The (001) surface of Y2Pb3O2 (I4/mmm) was studied in r²SCAN, where its surface energy σ equals 0.62 J m-2.
Within r²SCAN+rVV10, tetragonal La5ON4 (110) (I4/m) is found to have a surface energy σ of 1.13 J m-2.